crystal & symmetry & functional & result \\
\hline
sillenite-type Bi₁₂SiO₂₀ & - & r2SCAN & isochoric specific heat capacity (298 K) 0.236 J g⁻¹ K⁻¹ \\
Ag2HgSnSeS3 & Cm & HSE06+SOC & intrinsic carrier concentration ni at T = 600 K 6.5e+15 cm⁻³; intrinsic carrier concentration ni at T = 900 K 2.1e+17 cm⁻³ \\